DFT results

Compound & System & Functional & Remark & Result \\
\hline
interstitial H near the interface of HfO2/SiO2 on Si0.75Ge0.25(001) strained to Si & 0.3 Å into the amorphous SiO2 from interface 4, the lower (001) face of Si0.75Ge0.25 against SiO2, bonded to 1 O at charge +1, bonded to 1 Si at charge -1 & TASK & one site in one model; one charge is only metastable; its rebonding leaves an atom further out short of a bond; not converged with the cell's size; its depth differs with its charge; the same calculation in HSE06 missed its lab check & thermodynamic charge-state transition energy (0/-1) from the valence band top of Si$_{0.75}$Ge$_{0.25}$ -1.10 eV \\
interstitial H near the interface of SiO2 on relaxed Si0.75Ge0.25(001) & 8.6 Å into the Si$_{0.75}$Ge$_{0.25}$ from interface 1, 2 Si neighbours at charge +1, 1 Si at charge -1 & HISS & one site in one model; its depth differs with its charge; the same calculation in HSE06 missed its lab check & thermodynamic charge-state transition energy (+1/-1) from the valence band top of Si$_{0.75}$Ge$_{0.25}$ 0.77 eV \\
a Si vacancy near the interface of pseudomorphic Si on Si0.75Ge0.25(001) & 7.4 Å into the Si from interface 1, at a site bonded to 4 Si & TASK & one site in one model; the same calculation in HSE06 missed its lab check & thermodynamic charge-state transition energy (0/-1) from the valence band top of Si$_{0.75}$Ge$_{0.25}$ 0.44 eV; thermodynamic charge-state transition energy (-1/-2) from the valence band top of Si$_{0.75}$Ge$_{0.25}$ 0.60 eV \\